Calculated properties

step with initial state cyclo[CH(O)CHCHCHCH]* and final state CHCHCHCHCHO* on Ir (111) by r2SCAN+rVV10//rev-vdW-DF2 (remark: not checked against measurements) -> ΔrE for separately adsorbed species -0.17 eV
amorphous In-Zn oxide (In:Zn = 1:3), H atom (neighbours Zn at 1.68 Å (which has 3 O), Zn at 1.72 Å (3 O); nearest O at 2.74 and 2.90 Å) at an O vacancy holding one H (charge +1; as H on metal; the missing O was bonded to 1 In and 3 Zn; nearest metals Zn at 2.0 Å, Zn at 2.0 Å, In at 2.4 Å, Zn at 2.4 Å and Zn at 3.2 Å) by DFT (r2SCAN) (remark: such values missed their lab check, which had only other elements; a learned potential made the glass) -> quadrupolar coupling C_Q(²H) 0.049 MHz, quadrupole asymmetry parameter η 0.60
a-InGaZnO (In:Ga:Zn = 5:1:6), Zn atom (bonded to 4 O; 3.26 Å from the defect) at an O vacancy (charge +2; the missing O was bonded to 2 In and 1 Ga; nearest metals In at 2.2 Å, Ga at 2.5 Å, Zn at 3.2 Å, Zn at 3.3 Å and In at 3.3 Å) by DFT (r2SCAN) (remark: such values missed their lab check; a learned potential made the glass; includes a lasting rearrangement of the glass) -> electric quadrupole interaction constant C_Q(⁶⁷Zn) -15.5 MHz, quadrupole asymmetry parameter η 0.27
B1 Pd2 (space group Pnnm), r2SCAN cell and atomic positions, with b > a > c by DFT (PBEsol) -> Fermi velocity averaged over the Fermi surface 7.78 ×10⁵ m/s
Zr vacancy in freestanding monolayer 1T-ZrSe2 by hybrid DFT (HSE06) (remark: such values missed their lab check) -> ε(+2/0) − Ev -0.03 eV, Ec − ε(+2/0) 1.23 eV, ε(+2/0) − E_vac -6.20 eV, ε(0/-2) − Ev 0.98 eV, Ec − ε(0/-2) 0.23 eV, ε(0/-2) − E_vac -5.20 eV
Laves phase RbBi2, geometry optimized at the r²SCAN level by r2SCAN + spin-orbit coupling + Boltzmann transport with a constant mean free path (remark: the same calculation in r2SCAN missed its lab check; without dispersion, so weakly bound layers or chains may lie too far apart) -> ordinary low-field Hall coefficient RH at 295 K (negative for electrons) -3.23 ×10⁻¹⁰ m³/C
intermediate of the gas-phase ligand exchange Cu(P(CH3)3)Cp + AlH3 → CuH(P(CH3)3) + AlH2Cp, spin multiplicity 1, containing both the breaking and the forming bonds by PW6B95-D3(BJ)//ωB97X-D3(BJ) (remark: not checked against measurements) -> H_rel (298 K, separated reactants as zero) -105.8 kJ mol⁻¹
oxygen vacancy with 2 incorporated hydrogen atoms near the interface of amorphous Al2O3 on amorphous InGa3Zn2O8, a-Al2O3 side of interface 1, d = 1.2 Å by TASK (remark: one site in one model; a metastable level in HSE06; the glass itself may hold the carrier; includes a wider rearrangement of the stack; the same calculation in HSE06 missed its lab check) -> E(+1/0) − EV, with EV of amorphous InGa3Zn2O8 1.99 eV
clean β-Si3N4(0001), reaction HfCl3* → HfCl2* + Cl* (further dissociation; following HfCl4 → HfCl3* + Cl*; the grafted Hf is bonded to three N of the surface), 1.50 nm² simulation cell by transition-state theory on RPBE//r2SCAN+rVV10 (remark: not checked against measurements) -> base-10 logarithm of the barrier-crossing rate constant in s⁻¹ at 100 °C 1.5, base-10 logarithm of the barrier-crossing rate constant in s⁻¹ at 200 °C 3.9, base-10 logarithm of the barrier-crossing rate constant in s⁻¹ at 300 °C 5.4, base-10 logarithm of the barrier-crossing rate constant in s⁻¹ at 400 °C 6.5
Al + Mo system (two neutral atoms in free space), lowest-lying state found, measured from the free-atom dissociation limit by scalar-relativistic CCSD(T) (remark: not checked against measurements) -> pair potential V(r) at r = 0.25 Å 6195.5 eV, pair potential V(r) at r = 0.3 Å 4039.3 eV, pair potential V(r) at r = 0.35 Å 2784.1 eV, pair potential V(r) at r = 0.4 Å 2005.1 eV, pair potential V(r) at r = 0.45 Å 1468.2 eV, pair potential V(r) at r = 0.5 Å 1071.4 eV
adsorbate-free monoclinic HfO2(-111) surface, ordered monolayer of the thiol C11H24OS (R-SH → RS* + H*, R = 11-hydroxyundecyl, H* on a surface anion), areal density 4.58 nm⁻², 2-molecule supercell by r2SCAN+rVV10 on rev-vdW-DF2 geometries (remark: not checked against measurements; protons moved, so the layer isn't quite the equation's product) -> average reaction energy per adsorbate (uncoated surface and gas as reference, negative = favourable) -2.30 eV
amorphous InGaZnO4 of low density (5.53 g/cm³), O atom (bonded to 2 In and 1 Zn at 1.96 to 2.12 Å), defect-free, quenched sample 8 by DFT (r2SCAN) (remark: such values missed their lab check; a learned potential made the glass) -> ¹⁷O QCC (C_Q) -3.81 MHz, quadrupole asymmetry parameter η 0.43
clean copper (111) surface, inhibitor layer of butylphosphonic acid (bound by BuPO3H2 → PC4H10O3* + ½ H2), 1.48 nm² periodic slab model by rev-vdW-DF2//r2SCAN+rVV10 (remark: r2SCAN+rVV10 missed its lab check on layers' densities and losses) -> reaction energy per newly adsorbed molecule as the surface density rises from 4 to 4.7 molecules/nm² -1.62 eV, reaction energy per newly adsorbed molecule as the surface density rises from 4.7 to 5.4 molecules/nm² -0.18 eV, reaction energy per newly adsorbed molecule as the surface density rises from 5.4 to 6.1 molecules/nm² 1.02 eV
monoclinic HfO2(010) between TiN(001) electrodes with 3.7 more O per nm², Hf atom (bonded to 6 O at 1.98 to 2.40 Å; 3.4 Å into the monoclinic HfO2(010) from the electrode's outer plane) in a stack by PBEsol ΔSCF on r2SCAN geometries (remark: atoms' shifts narrowly missed their lab check; one small model of the interface; the shift's zero is unsure by a few tenths of an eV; the frozen core made Hf's shifts 21% too large in test molecules) -> Hf 4f core-level shift with respect to the mean binding energy 3–5.5 Å from the metal in m-HfO2(010) -0.31 eV, initial-state contribution to the Hf 4f core-level shift relative to the mean line position 3 to 5.5 Å from the metal in monoclinic HfO2(010) -0.31 eV, final-state contribution to the Hf 4f core-level shift relative to the mean line 3 to 5.5 Å from the metal in monoclinic HfO2(010) 0.00 eV
transition state of the gas-phase reaction MoH2Cp2 + Si(OH)(NH2)3 → MoH2(OSi(NH2)3)Cp + CpH, singlet path; second reactant: a molecular model of a silanol on nitride; surface modeled: silicon nitride by ωB97X-D3(BJ) -> imaginary-mode wavenumber (magnitude) 1343 cm-1, sum of Hirshfeld atomic charges Σq over the fragment from reactant 1 0.14 e
near-interfacial V_O in an amorphous HfO2/In2O3 bilayer, both layers amorphous, z = 0.3 Å into a-In2O3 (z = 0 at interface 2), bonding neighbors: 2 Hf, 2 In, EF = 0 at the a-In2O3 VBM, O2 molecules as chemical potential reference by DFT (r2SCAN) (remark: one site in one model; the defect moves or rebonds away from this site; not converged with the cell's size; a lower structure may be missing; not checked against measurements) -> ΔEf, charge state +2 -0.78 eV
elementary step Al(CH3)2Cl2* + * → Al(CH3)2Cl* + Cl* on Al3Ta(110) with Al termination by RPBE//rev-vdW-DF2 (remark: this method puts whole depositions too far uphill) -> ΔrE for separately adsorbed species -0.01 eV
CsCl-type NiAl(110) / L12 Al3Sc(111) junction, stack order bottom → top, 10:4 coincidence-lattice match, strained by at most 0.6%, twist angle 6° between consecutive crystals' close-packed rows by DFT (r2SCAN) (remark: an idealized interface) -> interlayer spacing (between the lower NiAl and the upper Al3Sc) 2.27 Å, shortest Al-Al distance (between the lower NiAl and the upper Al3Sc) 2.60 Å, shortest Al-Sc nearest-neighbor distance from the bottom NiAl to the top Al3Sc 2.89 Å, shortest Ni-Al nearest-neighbor distance from the bottom NiAl to the top Al3Sc 2.35 Å, shortest Ni-Sc nearest-neighbor distance from the bottom NiAl to the top Al3Sc 2.56 Å
one Rh atom on free-standing graphene with a single C vacancy under 6% biaxial tensile strain by rev-vdW-DF2 on r2SCAN+rVV10 geometries (remark: not checked against measurements; leaving the opening costs more) -> permeation barrier across the sheet, referenced to the landing site 1.39 eV
hydroxylated α-Al2O3(0001) surface (15.3 bridging OH nm⁻²), reaction O-AlMeCl* + H2O → O-AlCl(OH)* + CH4 (co-reactant's ligand exchange; following O-H* + AlMe2Cl → O-AlMeCl* + CH4; the grafted Al is bonded to one O and two OH of the surface), 1.37 nm² simulation cell by HSE06-D3(BJ)//r2SCAN+rVV10 (remark: not checked against measurements) -> E_ads before reaction (negative = bound) -0.64 eV, net reaction energy including product desorption, from separated reactants to separated products -1.77 eV, reaction energy ΔE, separated reactants → adsorbed products (before desorption) -1.99 eV, E_des (product) 0.22 eV
pseudomorphic Ti/Re(0001), 3 ML by r2SCAN+rVV10 -> work function Φ 4.32 eV, d_min between first-ML atoms and substrate Re 2.68 Å, magnitude of the topmost atomic layer's Hirshfeld magnetic moment per atom (spin only) 1.18 μB, d-band centre of the outermost atomic layer, referenced to the Fermi energy 1.30 eV
amorphous SiO2 with 4.1 OH per nm², reaction O-H* + GaCl3 → O-GaCl2* + HCl, 1.45 nm² cell, gas at 10 Pa by transition-state theory on r2SCAN+rVV10 (remark: this method missed its lab check on sticking probabilities; one patch of a glass that a learned potential made; the adsorbed and transition states count from slightly different forms of the surface; the reference surface relaxed to a lower form; the slab has a lower form) -> Arrhenius activation energy Ea with the adsorbed state as initial state, T = 250 °C 0.68 eV, log10(ν / s⁻¹) of the reaction out of the adsorbed state at 250 °C 11.9, log10 of the surface reaction rate constant relative to the adsorbed state, k in s⁻¹, T = 250 °C 5.3
wurtzite Al0.75Sc0.25N containing 8.33 at.% yttrium relative to total cations, (0001)-oriented film at +3% epitaxial strain, biaxial, one Al32Sc12Y4N48 special quasirandom structure, uniform switching through the hexagonal layered (h-BN-type) phase by DFT-LDA (remark: not checked against measurements) -> barrier height for polarization switching 70.6 meV per formula unit, total energy change on polarization reversal with the dopant configuration frozen 12.3 meV per formula unit
elementary step AlClI2* → AlClI* + I* at the Al/Sc-terminated (111) surface of Al3Sc by rev-vdW-DF2 (remark: this method missed its lab check) -> forward activation barrier from the adsorbed reactant 0.07 eV, transition-state energy referenced to the vapour-phase reactant -2.25 eV
oxidation of the Ge-H bond in the SiGe cluster model Ge(SiH3)2(OH)-H by aqueous peracetic acid, single-step oxidation in 1 M etchant, 3 extra water molecules treated explicitly by PBE0-D3(BJ)/SMD//B3LYP-D4 (remark: this method missed its lab check) -> G(reactant complex) − G(separated reactants) at 25 °C 19.5 kJ mol⁻¹, G(TS) − G(separated reactants) at 25 °C for the step that forms Ge–O and H–O, breaks Ge–H and O–O and transfers 2 H 94.9 kJ mol⁻¹, Gibbs free energy of the product complex relative to the separated reactants at 25 °C -364.5 kJ mol⁻¹
surface reaction CH3NCH_ads → CH3N_ads + CH_ads at the Al/Co-terminated (110) surface of CoAl by harmonic transition-state theory on rev-vdW-DF2 (remark: this method missed its lab check on barriers) -> log10 of the forward rate constant in s⁻¹ at 200 °C 2.2, log10 of the forward rate constant in s⁻¹ at 300 °C 4.2, log10 of the forward rate constant in s⁻¹ at 400 °C 5.5, log10 of the backward rate constant in site⁻¹ s⁻¹ at 300 °C and unit coverages 1.8
reaction HBr* + O* → OH* + Br* on Mo/N-terminated β-Mo2N(001) by RPBE//rev-vdW-DF2 (remark: not checked against measurements) -> ΔrE for separately adsorbed species -1.72 eV
reaction Ta((CH3)3CN)(N(CH3)2)3* → Ta(N(CH3)2)3* + (CH3)3CN* on Si-terminated TaSi2(10-12) by RPBE//rev-vdW-DF2 (remark: this method puts whole depositions too far uphill) -> ΔrE for separately adsorbed species -1.01 eV
gaseous Ga(dmamp), dmamp: 1-dimethylamino-2-methyl-2-propoxo by PBE0-D3(BJ) -> permanent electric dipole moment 3.94 D, E(HOMO) -5.86 eV, computed HOMO-LUMO energy gap 5.25 eV, zero-point vibrational energy (ZPVE) 523.4 kJ mol⁻¹, S° at T = 298 K 440 J/(mol K), harmonic wavenumber of the most intense infrared absorption 2996 cm-1
calcium fluoride (CaF2) (space group Fm-3m), boron at the calcium position (BCa) by DD-RSH-CAM -> distance between B and its nearest neighbor F in the +1 charge state 1.38 Å, displacement of B from the lattice site in charge state +1 0.02 Å, distance between B and its nearest neighbor F in the -1 charge state 1.28 Å, displacement of B from the lattice site in charge state -1 1.28 Å, distance between B and its nearest neighbor F in the -2 charge state 1.29 Å, displacement of B from the lattice site in charge state -2 1.48 Å
gaseous SiHBr2, name: dibromosilyl radical by r2SCAN-D4//ωB97X-D3(BJ) (remark: not checked against measurements) -> VIE 8.69 eV, vertical electron affinity EA_v 1.47 eV, EA (adiabatic) 2.35 eV, vertical electron detachment energy of the anion 2.99 eV
the gas-phase ion-pair formation e⁻ + Sb(SiH3)3 → Sb(SiH3)2⁻ + SiH3⁺ + e⁻ by r2SCAN-D4//ωB97X-D3(BJ) (remark: not checked against measurements) -> thermodynamic threshold energy at 0 K 8.69 eV